DFT results

r2SCAN meta-GGA run on AgV4Se8 in C2/m finished: log moment slope with log volume = 0.20, hydrostatic bulk modulus = 36.4 GPa
r²SCAN+U+rVV10 run on RbMgFe2Cl8 in C2/m finished: volume = 27 Å³ per atom